| Formula | Space group | Method | Result |
|---|---|---|---|
| Sr2CoCrO5 (strontium cobalt chromium oxide) | Ima2, no. 46 | HSE | HSE06 band gap 2.47 eV |
| TiVF6 (titanium vanadium fluoride) | P312, no. 149 | r2SCAN+U fit to orders, Monte Carlo | Curie temperature from energy mapping 95 K |